Calculated properties

At the HSE06+rVV10 on r²SCAN+rVV10 geometries level, single Nb atom on suspended single-layer 1T-HfSe2 with one V_Se in the top face (remark: the same calculation in r2SCAN+rVV10 missed its lab check; may not be converged) shows an energy relative to the free atom (at the transition state for passing through) of -2.38 eV. At the transition-state theory on ωB97M-V//PBE0-D3(BJ) level, the gas-phase reaction SnH3(OH) → SnH2 + H2O (remark: not checked against measurements) shows a log10 of the high-pressure rate constant in s⁻¹ (200 °C) of -10.0, a log10 of the high-pressure rate constant in s⁻¹ (300 °C) of -5.9 and a log10 of the high-pressure rate constant in s⁻¹ (400 °C) of -3.0. At the LAK on r²SCAN geometries level, an O atom (bonded to 2 In and 1 Ga; 3.95 Å from the defect) at interstitial H (charge -1; as a hydroxyl; nearest metals Zn at 2.5 Å, In at 2.6 Å, In at 2.7 Å, In at 3.4 Å and In at 3.6 Å) in amorphous 10:1:1 indium-gallium-zinc oxide (remark: such values missed their lab check; a learned potential made the glass; it may ionize in a larger cell; metals trap two of the electrons, and in HSE06 such forms are almost never as stable as charge +1; includes a lasting rearrangement of the glass) shows a quadrupole coupling C_Q of ¹⁷O of 5.13 MHz. According to GGA-PBEsol, the polar Pca2₁ phase of Hf0.5Zr0.5O2 with 3.12 cat.% Ca and compensating vacancies on 1.56% of O sites (clamped to the polar phase's (001) plane at 0% biaxial strain, in its own lowest orientation, one quasi-random Zr16Hf15CaO63 cell) (remark: not checked against measurements) has an energy relative to the polar Pca21 film of 0.0 meV per formula unit. At the GGA-PBEsol level, the step along [011] on the Al-ended (100) surface of NiAl (space group Pm-3m) (unreconstructed, one layer high, from the vicinal (5 -1 1) surface with terraces 10.1 Å wide, third lowest-energy edge termination in PBEsol at midway chemical potentials, whose least coordinated atom is Al with 4 neighbours, with 1 more Al atom per period than the crystal and its terraces would have) (remark: the same calculation in r2SCAN+rVV10 missed its lab check) shows a step formation energy per period (chemical potentials midway between the pure elements' limits) of 1307 meV, a step formation energy per length (chemical potentials midway between the pure elements' limits) of 322.8 meV/Å, a step formation energy per period (Ni-rich, at pure Ni's chemical potential) of 1986 meV and a step formation energy per period (Al-rich, at pure Al's chemical potential) of 628 meV. According to r²SCAN+rVV10, the reaction Ga-O + H2O → Ga-OH + H-O of one molecule with one Ga-O bond in amorphous-phase Ga2O3 (at one 1.89 Å bond picked for a low transition state, with the attacked Ga bonded to 5 O, and the leaving O to 3 Ga at angles of 103° and 118° to the bond, at the transition state) (remark: a learned potential made the glass) has a distance from the attacked Ga to the leaving O of 3.24 Å, a distance from the attacked Ga to the molecule's O of 1.88 Å, a distance from the molecule's O to the transferred H of 1.19 Å and a distance from the leaving O to the transferred H of 1.19 Å. At the RPBE//rev-vdW-DF2 level, the reaction Cu(CH3C(O)CHC(CH2)O)(acac)* → Cu(acac)* + CH3C(O)CHC(CH2)O* on Cu(111) (acac: acetylacetonate) (remark: this method puts whole depositions too far uphill) shows a reaction energy (each species adsorbed separately) of -0.19 eV. According to transition-state theory on rev-vdW-DF2//r²SCAN+rVV10, the etch step (*O)3HfF + H2O(g) → (*O)2HfF(OH)···*OH (H2O adding across the Hf-O back bond; Hf in place of the reacting Si atom) on α-cristobalite SiO2(101) surface with 4.9 single silanols/nm² (1.63 nm² cell) (remark: r2SCAN+rVV10 missed its lab check on barriers) has a log10 of the rate of crossing the barrier in s⁻¹ (from the gas at 1 Torr, per free site, 250 °C) of 4.5, a log10 of the rate of crossing the barrier in s⁻¹ (from the gas at 1 Torr, per free site, 600 °C) of 3.7, a log10 of the rate constant of crossing the barrier in s⁻¹ (from the adsorbed state, 25 °C) of 1.3, a log10 of the rate constant of crossing the barrier in s⁻¹ (from the adsorbed state, 250 °C) of 6.3 and a log10 of the rate constant of crossing the barrier in s⁻¹ (from the adsorbed state, 600 °C) of 9.1. According to HSE06 ΔSCF on r²SCAN+rVV10 geometries, a surface Al atom (bonded to 4 O and F, and to Cl of the adsorbate; 1.7 Å below the adsorbate-free surface's top heavy atom) beside intact adsorbed ZrCl4 on amorphous Al2O3 surface at a coverage of 7.2 F atoms per nm² (coverage 0.90 per nm²) (remark: its lab check passed, but had no case like this; one small patch, and a learned potential made the glass; the surface is metastable, as it has a lower form; its calibration, in a metal, may not carry over; a bond of the surface opens) has a core-level Al 2p3/2 binding energy (from the vacuum level of the adsorbate-free surface, calibrated to one measured line) of 81.64 eV. At the GGA-PBEsol level, Ta at the [1-210](10-13) STGB in hcp Ru (tilt axis [1-210], boundary plane (10-13)) (one solute atom per 0.67 nm²) (remark: the same calculation in r2SCAN missed its lab check) shows a segregation energy from a substitutional site in bulk Ru (negative if bound) (most stable site) of -0.61 eV. At the r²SCAN level, an O atom (neighbours Ga at 1.87 Å (which has 4 O), Ga at 1.87 Å (5 O), Ga at 1.99 Å (4 O); 2.54 Å from the defect) at interstitial H (charge -1; as H on metal; nearest metals Ga at 1.6 Å, In at 2.5 Å, Ga at 3.0 Å, Ga at 3.2 Å and Ga at 3.5 Å) in a-In-Ga-O (cation ratio In:Ga = 1:5) (remark: not checked against measurements; a learned potential made the glass; usually not the lowest form at this charge; without the cell's charged background, about 0.2 eV higher per unit of positive charge; with the core hole its sign may differ) shows an initial-state O 1s binding-energy shift (relative to its element's mean in the defect-free film) of -0.49 eV and an initial-state O 1s binding-energy shift (relative to the same atom without the defect) of -0.70 eV. At the DD-RSH-CAM level, a phosphorus interstitial defect in 2H-moly disulfide (remark: a lower state may be missing; this method missed its lab check) shows a highest stable charge of 0.00 e and a lowest stable charge of -1 e. At the ωB97M-V/C-PCM//B3LYP-D4 level, the Si–N bond-breaking step in wet etching of silicon nitride by aqueous HF in the presence of H3O⁺ (Si(NH2)-NH at one corner of a Si4(NH)6 cage cluster, H at the others) (3 further explicit waters, etchant at 1 mol/L, its parts already together, direct path with no adduct) (remark: this method missed its lab check; the change with temperature is unreliable; ωB97M-V's Si-N barriers are far below those from measured etch rates) shows a log10 of the Eyring rate per bond in s⁻¹ (80 °C, 1 mol/L of preassociated etchant) of 9.9. At the r²SCAN level, carbon substituting for silicon at the (211) twin boundary in C11b WSi2 (substituting for Si 0.9 Å from the boundary plane, one solute atom per 0.85 nm²) (remark: not checked against measurements; the solute relaxes over 1 Å off that site) shows a segregation energy from a substitutional site in bulk WSi2 (negative if bound) of -1.49 eV. According to r²SCAN+rVV10, (Gd, F)-codoped ZrO2 in the antipolar Pbca structure (6.25% cation and 3.12% anion substitution, respectively) (stress-free, one quasi-random Zr30Gd2O62F2 cell) has an effective coordination number of F of 3.0 and a mean bond length of F of 2.225 Å. According to rev-vdW-DF2, a bilayer of GaSe-type Ga2SSe (Se-Ga-Ga-S from the bottom) on H-MoTe2 in AbA CaaC stacking (sites lettered from the bottom, anions in capitals, strained to a common lattice) (remark: not checked against measurements; sensitive to the choice of valence shells) has an energy relative to AbA BccB stacking of 8.93 meV per unit cell and an interlayer spacing between the facing atomic planes of 3.385 Å. According to optB86b-vdW, a bilayer of MoSSe (S-Mo-Se from the bottom) in AbA BcB stacking (sites lettered from the bottom, anions in capitals) (remark: not checked against measurements; sensitive to the choice of valence shells) has an interlayer spacing between the facing atomic planes of 3.076 Å. At the scalar-relativistic MP2 level, an isolated pair of neutral H and Rb atoms (lowest electronic state found, head-on collision, by centre-of-mass energy) (remark: not checked against measurements; less sure, as one determinant describes the pair poorly) shows a distance of closest approach (at 30 eV) of 0.764 Å. At the LAK ΔSCF on r²SCAN geometries level, an O atom (neighbours Ga at 1.87 Å (which has 4 O), Zn at 2.07 Å (3 O), Zn at 2.09 Å (4 O), Zn at 2.14 Å (5 O); 3.24 Å from the defect) at interstitial H (charge -1; as H on metal; nearest metals Zn at 1.7 Å, In at 1.8 Å, Zn at 2.9 Å, Ga at 3.2 Å and In at 3.4 Å) in a-InGaZnO4 (cooling rate 270 K/ps) (remark: not checked against measurements; a learned potential made the glass; usually not the lowest form at this charge; includes a lasting rearrangement of the glass; without the cell's charged background, about 0.2 eV higher per unit of positive charge) shows a core-level O 1s binding-energy shift (relative to its element's mean in the defect-free film) of 0.16 eV. According to ωB97M-V/SMD//B3LYP-D4 with no outer waters, [VO(O2)(OH)2]- (solvent: water) (roughly square pyramidal, singlet, ligand bound by 2 O; ligand, in any protonation state: peroxide) has an intrinsic atomic orbital charge on V of 1.45 e, an intrinsic atomic orbital charge on the O2 ligand of -0.96 e, an intrinsic atomic orbital charge on the oxo ligand of -0.61 e, a mean intrinsic atomic orbital charge per hydroxide ligand of -0.44 e and an intrinsic atomic orbital charge on the most positive H of 0.404 e. According to harmonic transition-state theory on r²SCAN+rVV10//rev-vdW-DF2, the reaction AlClI3* → AlClI2* + I* on Al/Rh-terminated RhAl(110) (remark: the same calculation in rev-vdW-DF2 missed its lab check on barriers; a pose with a barely broken bond is lower; the saddle is mainly another motion than the bond's breaking; further bonds break past the saddle) has a log10 of the backward rate constant in s⁻¹ (300 °C, per site at unit coverages) of 4.9. According to PBE0-D3(BJ)//ωB97X-D3(BJ), the gas-phase dissociative electron attachment e⁻ + Hf(OMe)4(AsH3) → Hf(OMe)3(AsH3) + OCH3⁻ (remark: not checked against measurements) has a thermochemical threshold energy at 0 K of 3.41 eV. According to PBE0-D3(BJ), the gas-phase reaction Sn(acac)2 + H2O → Sn(OH)(acac) + Hacac (acac: acetylacetonato) has a magnitude of the transition state's imaginary frequency of 76 cm-1, a O-H distance in the transition state (breaking bond) of 1.564 Å, a Sn-O distance in the transition state (breaking bond) of 4.077 Å, a O-H distance in the transition state (forming bond) of 1.016 Å and a Sn-O distance in the transition state (forming bond) of 2.078 Å. At the LC-ωPBE-D3(BJ)/SMD//B3LYP-D4 level, neutral aqueous hydrolysis of B(OH)2–NHSiH3 (a cluster mimicking SiBN) at the B–N bond (3 further explicit waters, in pure water, associative path) (remark: this method missed its lab check) shows a Gibbs energy of the reactant complex relative to the separated reactants (25 °C) of 16.8 kJ/mol, a Gibbs energy of the first intermediate relative to the separated reactants (adduct, 25 °C) of 64.0 kJ/mol, a Gibbs energy of the second transition state relative to the separated reactants (3 H transfers, 25 °C) of 76.7 kJ/mol, a Gibbs energy of the second intermediate relative to the separated reactants (adduct, 25 °C) of 17.4 kJ/mol, a Gibbs energy of the third transition state relative to the separated reactants (B-N breaks, 25 °C) of 31.3 kJ/mol and a Gibbs energy of the product complex relative to the separated reactants (25 °C) of -2.4 kJ/mol. According to r²SCAN+rVV10, the reaction [C6H4N3]* + Hf(NMe2)4 → NMe2* + [C6H4N3]Hf(NMe2)3 (Hf(NMe2)4 = tetrakis(dimethylamido)hafnium) at a full inhibitor layer of benzotriazole (bound by benzotriazole + NH2* → C6H4N3* + NH3; 3.4 per nm²) on non-crystalline Si3N4 with 4.3 surface NH2 and 4.3 surface NH per square nanometer (1.16 nm² cell) (remark: not checked against measurements; from a constrained structure, not a true saddle; its edge-sharing tetrahedra may be unusually reactive; one patch of a glass that a learned potential made; the slab has a lower form) has a transition-state energy (relative to the separated reactants) of 2.46 eV and an activation barrier (from the adsorbed state) of 3.20 eV. At the RPBE on r²SCAN geometries level, the N recoil in aluminium nitride (space group P6_3mc, #186) (wurtzite structure, bonded to 4 Al, 192-atom cell at 0 K, kicked along [-0.79 -0.21 1 -0.34], 40° from pointing at a bonded neighbour, on a line that passes 1.2 Å from the Al atom 1.5 Å ahead, one trajectory after a recoil of 29.7 eV) (remark: not checked against measurements) shows an energy stored in the relaxed damage of 8.95 eV. According to PBEsol on rescaled r²SCAN geometries, hydrogen trapped by the silicon vacancy in rhodium monosilicide (space group Pnma, #62) (H next to 3 Rh, including the vacancy's formation, H taken from H2 gas, removed Si referred to the pure element) (remark: not checked against measurements) has a solution energy (without zero-point energy) of 2.62 eV and a solution energy (with zero-point energy from r2SCAN) of 2.65 eV. According to harmonic transition-state theory on RPBE//rev-vdW-DF2, the reaction CH3CHCHC* → CH2CHCHC* + H* on Si-terminated C54-TiSi2(111) (remark: the surface itself rearranges) has a log10 of the forward rate constant in s⁻¹ (200 °C) of 2.6, a log10 of the forward rate constant in s⁻¹ (300 °C) of 4.4, a log10 of the forward rate constant in s⁻¹ (400 °C) of 5.7 and a log10 of the backward rate constant in s⁻¹ (300 °C, per site at unit coverages) of 6.4. At the TASK on r²SCAN+rVV10 geometries level, a shorted capacitor of polar (Pca21) Hf0.5Zr0.5O2 (111) between Ru(0001) electrodes (6 cation planes thick, ordered alloy, hcp Ru strained to fit the film, abrupt single-domain model, polarization counted from cubic fluorite, with 1/2 F added for each outermost cation at its top interface, polarized away from the top interface) (remark: not checked against measurements) shows a shift of the top interface's electron barrier from the stoichiometric interface's of -0.15 eV. At the HSE06 on r²SCAN+rVV10 geometries level, the polar Pca2₁ phase of ZrO2 with 12.5 cat.% Dy and compensating vacancies on 3.12% of O sites (stress-free, one quasi-random Zr28Dy4O62 cell, uniform polarization reversal through the tetragonal structure) (remark: not checked against measurements; a more distorted form of the stress-free polar phase is lower; the reversed state isn't stable) shows a barrier to reach the tetragonal phase of 7.0 meV per formula unit. According to HSE06 on r²SCAN geometries, an O atom (bonded to 1 In and 3 Zn; 3.74 Å from the defect) at an O vacancy holding two H (charge +2; as one H on metal and a hydroxyl; the missing O was bonded to 2 In and 1 Ga; nearest metals In at 2.1 Å, In at 2.4 Å, Ga at 2.4 Å, Ga at 3.2 Å and Zn at 3.5 Å) in amorphous 3:1:2 indium-gallium-zinc oxide (remark: such values missed their lab check; a learned potential made the glass) has a quadrupole coupling C_Q of ¹⁷O of 2.99 MHz. According to HSE, hafnium-site yttrium in ordered Hf0.5Zr0.5O2 (space group Pc, #7) (an ordered alloy, in its lowest form at each charge) (remark: not checked against measurements) has a relaxation volume (charge -1, Fermi level at the valence band top) of 7.2 Å³, a relaxation volume (charge -1, Fermi level at the conduction band bottom) of 5.4 Å³, a slope of the formation energy with tensile biaxial strain in the (001) plane (charge -1, Fermi level at the valence band top) of -124 meV/% and a slope of the formation energy with tensile strain under uniaxial stress along [100] (charge -1, Fermi level at the valence band top) of -13 meV/%.